Ti3SnO8 in C222 / r2SCAN+D3(BJ)-ATM / theoretical electronic band gap 2.81 eV
BaTl2Te4 in P4/nbm / PBEsol+D3(BJ) / theoretical electronic band gap 0.00 eV
AuCd2Ga in R3m, keeping the AuIn2Ga lattice / DFT-r2SCAN / theoretical electronic band gap 0.00 eV
RbBrF6 in R-3m / rMS-RPBEl / heat of formation -1.35 eV per atom